Calculated properties

crystal & case & method & remark & result \\
\hline
bare Cu(111) & reaction HfCp(NMe2)3 → C11H22HfN3* + H* (by C-H scission; HfCp(NMe2)3 = (cyclopentadienyl)tris(dimethylamido)hafnium) at a full inhibitor layer of methanethiol (bound by MeSH → CH3S* + ½ H2; 6.1 per nm²), less one molecule per cell,, 1.48 nm² cell, gas at 10 Pa & transition-state theory on r2SCAN+rVV10 & not checked against measurements; a product has no bond to the surface, and might desorb; an unconfirmed saddle; the inhibitors move aside, over an unknown barrier; with estimated vibrations & log10 of the rate constant of the reverse reaction in s⁻¹ at 250 °C 12.0 \\
W(110) (clean surface) & reaction Zr(NMe2)4 → C8H23N4Zr* + H* (by C-H scission; Zr(NMe2)4 = tetrakis(dimethylamido)zirconium) at a full inhibitor layer of aniline (bound by aniline → C6H6N* + ½ H2; 2.0 per nm²), surface cell area 1.48 nm², p = 10 Pa & transition-state theory on r2SCAN+rVV10 & not checked against measurements; with estimated vibrations & log10 of the rate constant of the reverse reaction in s⁻¹ at 250 °C 3.5; log10 of the reaction probability at 250 °C -5.3 \\